HgZnTe2 (Pna21, orthorhombic) / phonons at Γ and the response to a field (r²SCAN) / εs (AMSET input): 15.1 / effective polar optical phonon energy: 14 meV
AgOCN (P21/m) / rev-vdW-DF2 / net magnetization: 0.00 μB/atom